Within r²SCAN, SnTbGe (Cmcm, orthorhombic) is found to have a superconducting transition temperature for μ* = 0.10 without 4f moments of 1.3 K and a superconducting transition temperature for μ* = 0.16 without 4f moments of 0.36 K. Within HSE06+SOC, CuSiAsS (R3m, rhombohedral) is found to have an intrinsic electrical conductivity in the a direction divided by the relaxation time at 600 K of 0.00099 ×10¹⁸ per Ω m s, an intrinsic electrical conductivity in the a direction divided by the relaxation time at 900 K of 0.046 ×10¹⁸ per Ω m s, a c-axis electrical conductivity per relaxation time σ/τ of the undoped material at 600 K of 0.00034 ×10¹⁸ per Ω m s and a c-axis electrical conductivity per relaxation time σ/τ of the undoped material at 900 K of 0.014 ×10¹⁸ per Ω m s.